DFT results

With GGA-PBEsol, we obtain for HfZr3Ni4Ga2Sb2 (C2, #5) a mixing enthalpy with respect to I-42d Zr2Ni2GaSb and I-42d Hf2Ni2GaSb of 0.242 meV/atom.